Simulation summary

fluorinated anatase TiO2(101) with an F coverage of 10.3 nm⁻², reaction Ti* + NH3(g) → Ti(NH3)* at a top Ti atom (originally bonded to 4 O and 2 F), lateral cell area of 1.16 nm²
functional: RPBE//r2SCAN+rVV10
remark: not checked against measurements
reaction energy of ligand uptake: -0.10 eV

bare monoclinic ZrO2(-111), reaction Zr(tfac)3* + Htfac(g) → Zr(tfac)4* + H* (on O) (tfac = trifluoroacetylacetonate) at a top Zr atom (originally bonded to 6 O), 1.33 nm² cell
functional: HSE06-D3(BJ)//r2SCAN+rVV10
remark: not checked against measurements; a state may be metastable; crowded by its periodic images
reaction energy of ligand uptake: -1.57 eV

HfF4(100) slab with one more HfF4 unit, reaction Hf(C2H5)3* + F* + Zn(C2H5)2(g) → Hf(C2H5)4* + ZnF(C2H5)(g) at the added Hf atom (originally bonded to 6 F), lateral cell area of 1.52 nm²
functional: ωB97M-V//r2SCAN+rVV10
remark: not checked against measurements
reaction energy of ligand uptake: 1.81 eV

α-AlF3(01-12) at its sixfold site, reaction Al* + F* + iPrOH(g) → Al(OiPr)* + HF(g) at a top Al atom (originally bonded to 6 F), 1.92 nm² cell
functional: RPBE//r2SCAN+rVV10
remark: not checked against measurements
reaction energy of ligand uptake: 0.77 eV

SnO2(110) (rutile, fluorinated, F coverage 9.3 nm⁻²), reaction Sn* + F* + C2H6(g) → Sn(C2H5)* + HF(g) at a top Sn atom (originally bonded to 5 O and 1 F), lateral cell area of 1.29 nm²
functional: rev-vdW-DF2//r2SCAN+rVV10
remark: not checked against measurements; a state may be metastable; sensitive to the slab's thickness
reaction energy of ligand uptake: 0.26 eV

GaF3(01-12) at its fivefold site, reaction GaH2* + F* + SiH4(g) → GaH3* + SiH3F(g) at a top Ga atom (originally bonded to 5 F), 2.01 nm² cell
functional: r2SCAN+rVV10
remark: not checked against measurements; a state may be metastable
reaction energy of ligand uptake: 0.24 eV

(111) BaF2 surface, reaction Ba(OCH3)* + F* + CH3OH(g) → Ba(OCH3)2* + HF(g) at a top Ba atom (originally bonded to 7 F), lateral cell area of 1.48 nm²
functional: rev-vdW-DF2//r2SCAN+rVV10
remark: not checked against measurements
reaction energy of ligand uptake: 0.85 eV

ScF3(100) at its fivefold site, reaction Sc(CH3COO)2* + F* + CH3COOH(g) → Sc(CH3COO)3* + HF(g) at a top Sc atom (originally bonded to 5 F), lateral cell area of 1.62 nm²
functional: r2SCAN+rVV10
remark: not checked against measurements; a state may be metastable; includes a rearrangement of the surface
reaction energy of ligand uptake: 0.15 eV